Calculated properties

Compound & Symmetry & Theory & Result \\
\hline
KTlIrF$_{6}$ & P$\bar{3}$1c & r2SCAN & per-atom electron population of the occupied Ir(5d) states 6.4; occupied Ir 5d band center relative to the valence band maximum -3.24 eV; per-atom electron population of the occupied F(2p) states 5.6; occupied F 2p band center relative to the valence band maximum -4.55 eV \\
Ba$_{4}$Zn$_{3}$Ga & Pmm2 & r2SCAN & per-atom electron population of the occupied Ga(4p) states 3.6; band center ε_4p − E$_{F}$ of occupied Ga states -1.44 eV \\
Ba$_{3}$H$_{2}$As$_{4}$O$_{14}$ & C2/c & r2SCAN & per-atom electron population of the occupied As(4p) states 1.2; occupied As 4p band center relative to the valence band maximum -4.25 eV; per-atom electron population of the occupied O(2p) states 5.0; occupied O 2p band center relative to the valence band maximum -2.04 eV \\
Cs$_{2}$NpI$_{4}$Cl$_{2}$ & C2/m & r2SCAN+U & per-atom electron population of the occupied Cs(5p) states 6.0; occupied Cs 5p band center relative to the valence band maximum -7.24 eV; per-atom electron population of the occupied Np(6d) states 2.3; per-atom electron population of the occupied Np(5f) states 3.9; occupied Np 5f band center relative to the valence band maximum -1.30 eV; per-atom electron population of the occupied I(5p) states 5.4 \\
Y$_{4}$Ru$_{2}$In$_{5}$ & P2/m & r2SCAN & per-atom electron population of the occupied In(5p) states 2.1; band center ε_5p − E$_{F}$ of occupied In states -2.37 eV \\
Y3ScMg12 & P4/mmm & r2SCAN & per-atom electron population of the occupied Y(4d) states 2.9; band center ε_4d − E$_{F}$ of occupied Y states -1.03 eV; per-atom electron population of the occupied Sc(3d) states 2.2; band center ε_3d − E$_{F}$ of occupied Sc states -0.83 eV \\
HfAuZn & P-6m2 & r2SCAN & per-atom electron population of the occupied Hf(5d) states 3.4; band center ε_5d − E$_{F}$ of occupied Hf states -2.45 eV; per-atom electron population of the occupied Au(5d) states 9.6; band center ε_5d − E$_{F}$ of occupied Au states -5.39 eV; per-atom electron population of the occupied Zn(3d) states 9.9; band center ε_3d − E$_{F}$ of occupied Zn states -7.59 eV \\
LaZr$_{2}$Ga$_{2}$ & I4/mmm & r2SCAN & per-atom electron population of the occupied La(5d) states 2.1; band center ε_5d − E$_{F}$ of occupied La states -1.40 eV; per-atom electron population of the occupied La(4f) states 0.1; band center ε_4f − E$_{F}$ of occupied La states -1.05 eV; per-atom electron population of the occupied Zr(4d) states 3.0; band center ε_4d − E$_{F}$ of occupied Zr states -1.27 eV \\
ReIr$_{2}$ & Cmcm & r2SCAN & per-atom electron population of the occupied Re(5d) states 5.9; band center ε_5d − E$_{F}$ of occupied Re states -3.91 eV; per-atom electron population of the occupied Ir(5d) states 7.8; band center ε_5d − E$_{F}$ of occupied Ir states -4.16 eV \\
AgCuCrF$_{6}$ & C2/c & r2SCAN+U & per-atom electron population of the occupied Ag(4d) states 9.9; occupied Ag 4d band center relative to the valence band maximum -0.77 eV; per-atom electron population of the occupied Cu(3d) states 9.1; occupied Cu 3d band center relative to the valence band maximum -4.34 eV; per-atom electron population of the occupied Cr(3d) states 3.9; occupied Cr 3d band center relative to the valence band maximum -2.84 eV \\
AsPO5 & C2/c & r2SCAN & per-atom electron population of the occupied As(4s) states 0.6; occupied As 4s band center relative to the valence band maximum -10.79 eV; per-atom electron population of the occupied As(4p) states 1.2; occupied As 4p band center relative to the valence band maximum -6.98 eV; per-atom electron population of the occupied P(3p) states 1.1; occupied P 3p band center relative to the valence band maximum -5.64 eV \\
Ba$_{2}$SnOF$_{6}$ & Cc & r2SCAN & per-atom electron population of the occupied O(2p) states 5.1; occupied O 2p band center relative to the valence band maximum -1.08 eV; per-atom electron population of the occupied F(2p) states 5.7; occupied F 2p band center relative to the valence band maximum -2.14 eV \\
ZnGaVO$_{4}$ & C2/m & r2SCAN+U & per-atom electron population of the occupied Zn(3d) states 9.9; occupied Zn 3d band center relative to the valence band maximum -5.73 eV; per-atom electron population of the occupied Ga(4s) states 0.5; occupied Ga 4s band center relative to the valence band maximum -7.12 eV; per-atom electron population of the occupied Ga(4p) states 0.7; occupied Ga 4p band center relative to the valence band maximum -5.38 eV \\
C$_{6}$H$_{8}$CuN$_{6}$O$_{8}$ & P2$_{1}$/c & r2SCAN+rVV10 & per-atom electron population of the occupied Cu(3d) states 9.2; occupied Cu 3d band center relative to the valence band maximum -1.90 eV; per-atom electron population of the occupied C(2p) states 2.1; occupied C 2p band center relative to the valence band maximum -5.91 eV; per-atom electron population of the occupied O(2p) states 4.6; occupied O 2p band center relative to the valence band maximum -3.79 eV \\
PuF$_{5}$ & I4/m & r2SCAN+rVV10 & per-atom electron population of the occupied Pu(6d) states 1.2; occupied Pu 6d band center relative to the valence band maximum -3.86 eV; per-atom electron population of the occupied Pu(5f) states 4.5; occupied Pu 5f band center relative to the valence band maximum -1.48 eV; per-atom electron population of the occupied F(2p) states 5.3; occupied F 2p band center relative to the valence band maximum -2.96 eV \\
Pd$_{4}$Cu$_{5}$As & C2/m & r2SCAN & per-atom electron population of the occupied As(4p) states 3.6; band center ε_4p − E$_{F}$ of occupied As states -5.09 eV \\